Calculated properties

| Compound | Space group | System | Method | Remark | Result |
|---|---|---|---|---|---|
| pyrite-type GeN2 | - | +1.5% biaxial strain in the (001) plane, other dimensions held | r2SCAN+D3(BJ) | - | ΔE vs. the undeformed cell 7.943 meV atom⁻¹; half-trace of the in-plane stress tensor (compression negative) 9.596 GPa |
| NiBaF6 | R-3m | +1% uniaxial strain along [1-100] | r2SCAN meta-GGA | - | ΔE vs. the undeformed cell 0.295 meV atom⁻¹; uniaxial stress (+ tensile, − compressive) 0.668 GPa |
| CsAcSeTe | R3m | -2.4% uniaxial strain along [0001], other dimensions held | PET-OMat-S (machine-learned potential) | - | ΔE vs. the undeformed cell 3.047 meV atom⁻¹; uniaxial stress (+ tensile, − compressive) -0.973 GPa |
| cubic BAs | F-43m | +2% uniaxial strain along [001], other dimensions held | r2SCAN meta-GGA | - | ΔE vs. the undeformed cell 4.805 meV atom⁻¹; uniaxial stress (+ tensile, − compressive) 5.663 GPa |
| Cd3ZnSe3Te | Cm | +1.5% uniaxial strain along [100], other dimensions held | DFT (PBEsol) | - | ΔE vs. the undeformed cell 1.514 meV atom⁻¹; uniaxial stress (+ tensile, − compressive) 1.145 GPa |
| V2CaO6 | C2/m | +0.5% uniaxial strain along [001] | MACE-MPA-0 (machine-learned potential) | doubtful: it relaxed to a cell whose proportions differ from the given one's by over 8% | ΔE vs. the undeformed cell 0.057 meV atom⁻¹; uniaxial stress (+ tensile, − compressive) 0.205 GPa |
| PtRu2Nb | P4/mmm | +1.12% shear strain between [100] and [001] | PET-OMat-S (machine-learned potential) | - | ΔE vs. the undeformed cell 1.176 meV atom⁻¹; shear stress component 2.212 GPa |
| Al3GaN4 | P-43m | +0.75% biaxial strain in the (001) plane | r2SCAN meta-GGA | - | ΔE vs. the undeformed cell 1.061 meV atom⁻¹; half-trace of the in-plane stress tensor (compression negative) 2.100 GPa |
| scheelite-type VLuO4 | - | +1% biaxial strain in the (110) plane, other dimensions held | r2SCAN meta-GGA | - | ΔE vs. the undeformed cell 2.542 meV atom⁻¹; half-trace of the in-plane stress tensor (compression negative) 3.514 GPa |
| Al2InNAs2 | I-4m2 | +3% biaxial strain in the (001) plane | DFT (PBEsol) | - | ΔE vs. the undeformed cell 13.18 meV atom⁻¹; half-trace of the in-plane stress tensor (compression negative) 3.733 GPa |
| LiSb3O4Cl2 | Amm2 | +3% biaxial strain in the (100) plane, other dimensions held | r2SCAN meta-GGA | - | ΔE vs. the undeformed cell 12.10 meV atom⁻¹; half-trace of the in-plane stress tensor (compression negative) 3.536 GPa |
| HfSeH2 | Pmn21 | -2% uniaxial strain along [100] | PET-OMAD-S (machine-learned potential) | - | ΔE vs. the undeformed cell 2.328 meV atom⁻¹; uniaxial stress (+ tensile, − compressive) -3.457 GPa |
| half-Heusler IrNbGe | - | +3% uniaxial strain along [111], other dimensions held | r2SCAN meta-GGA | - | ΔE vs. the undeformed cell 15.89 meV atom⁻¹; uniaxial stress (+ tensile, − compressive) 9.413 GPa |
| InB4NAs4 | R3m | -2.4% biaxial strain in the (10-10) plane | DFT (PBEsol) | - | ΔE vs. the undeformed cell 17.21 meV atom⁻¹; half-trace of the in-plane stress tensor (compression negative) -8.508 GPa |
| HgZn3S3Te | R3m | -0.8% uniaxial strain along [1-100] | r2SCAN meta-GGA | doubtful: the cells may differ in a second way, such as a distortion that only some of them made, so their differences needn't come from the stated change | ΔE vs. the undeformed cell -0.257 meV atom⁻¹; uniaxial stress (+ tensile, − compressive) -0.135 GPa |
| Be3HgS2Se2 | Pmm2 | -1.6% biaxial strain in the (001) plane | r2SCAN meta-GGA | - | ΔE vs. the undeformed cell 3.580 meV atom⁻¹; half-trace of the in-plane stress tensor (compression negative) -2.005 GPa |
| SnKH | Ama2 | -2% biaxial strain in the (001) plane | DFT-LDA | - | ΔE vs. the undeformed cell 2.746 meV atom⁻¹; half-trace of the in-plane stress tensor (compression negative) -0.890 GPa |
| In3Ru | P42/mnm | +1.2% biaxial strain in the (110) plane | PET-OMat-S (machine-learned potential) | - | ΔE vs. the undeformed cell 3.088 meV atom⁻¹; half-trace of the in-plane stress tensor (compression negative) 1.767 GPa |
| SiS2 | Pna21 | +1.5% biaxial strain in the (001) plane | r2SCAN meta-GGA | - | ΔE vs. the undeformed cell 2.187 meV atom⁻¹; half-trace of the in-plane stress tensor (compression negative) 1.014 GPa |
| wurtzite AlN | - | -3.6% biaxial strain in the (10-10) plane, other dimensions held | PET-OMat-S+D3(BJ) (machine-learned potential) | - | ΔE vs. the undeformed cell 42.34 meV atom⁻¹; half-trace of the in-plane stress tensor (compression negative) -19.28 GPa |
| Al3ScInN5 | R3m | +1.2% uniaxial strain along [0001] | DFT-LDA | - | ΔE vs. the undeformed cell 1.751 meV atom⁻¹; uniaxial stress (+ tensile, − compressive) 3.949 GPa |
| CuAuCs4As2 | C2/m | -0.75% uniaxial strain along [100] | r2SCAN+rVV10 | - | ΔE vs. the undeformed cell 0.122 meV atom⁻¹; uniaxial stress (+ tensile, − compressive) -0.154 GPa |
| Hg2Zn3S2Te3 | R3m | +4.5% shear strain between [1-100] and [11-20] | r2SCAN meta-GGA | - | ΔE vs. the undeformed cell 3.537 meV atom⁻¹; shear stress component 0.936 GPa |
| 4H-Ge | - | +3.6% biaxial strain in the (11-20) plane | Tersoff (force field) | - | ΔE vs. the undeformed cell 29.51 meV atom⁻¹; half-trace of the in-plane stress tensor (compression negative) 5.435 GPa |
| MoGeO2 | R-3m | -2% uniaxial strain along [11-20] | SevenNet-0 (machine-learned potential) | - | ΔE vs. the undeformed cell 0.792 meV atom⁻¹; uniaxial stress (+ tensile, − compressive) -0.965 GPa |
| palmierite-type V2Sr3O8 | - | -1.2% biaxial strain in the (0001) plane | r2SCAN meta-GGA | - | ΔE vs. the undeformed cell 1.813 meV atom⁻¹; half-trace of the in-plane stress tensor (compression negative) -1.757 GPa |
| CuGa2AsS2 | I-4m2 | +2% uniaxial strain along [100], other dimensions held | DFT (PBEsol) | - | ΔE vs. the undeformed cell 3.254 meV atom⁻¹; uniaxial stress (+ tensile, − compressive) 2.648 GPa |
| Mg3CdTeS3 | R3m | +0.5% uniaxial strain along [11-20] | DFT (PBEsol) | - | ΔE vs. the undeformed cell 0.088 meV atom⁻¹; uniaxial stress (+ tensile, − compressive) 0.222 GPa |
| Co2NbZr2 | Immm | +3.6% biaxial strain in the (001) plane | MACE-MPA-0 (machine-learned potential) | - | ΔE vs. the undeformed cell 30.56 meV atom⁻¹; half-trace of the in-plane stress tensor (compression negative) 7.436 GPa |
| Zn3Mg2O5 | I4/mmm | +2% biaxial strain in the (001) plane | r2SCAN meta-GGA | - | ΔE vs. the undeformed cell 6.174 meV atom⁻¹; half-trace of the in-plane stress tensor (compression negative) 4.989 GPa |
| RhW | Pmma | -1.2% biaxial strain in the (010) plane | r2SCAN+SOC | doubtful | ΔE vs. the undeformed cell 8.924 meV atom⁻¹ |
| Hg3Cd2S3Se2 | Imm2 | +1.2% biaxial strain in the (001) plane | r2SCAN meta-GGA | - | ΔE vs. the undeformed cell 0.971 meV atom⁻¹; half-trace of the in-plane stress tensor (compression negative) 0.474 GPa |